DFT results

We ran a mean-field microkinetic model on rev-vdW-DF2 (worse than guessing on published processes) on two-step thermal ALD of PtSi on the Si termination of PtSi(011) (axis convention b < a < c) with the Pt(CH$_{2}$CHCH$_{2}$)$_{2}$ half-cycle followed by the Si$_{3}$H$_{8}$ half-cycle (doses: 10 Pa for 2 s then 100 Pa for 10 s, with 5 s purges) (remark: this model missed its lab check; growth from the precursor alone may be false; the model has no sink for the precursor's carbon, so any that stays limits growth; saturation is unsure, as dense layers rebuild the surface; self-limited growth) and found that its net Pt loading per cycle at T = 100 °C is 2.4 atoms/nm² and its net Si loading per cycle at T = 100 °C is 2.4 atoms/nm².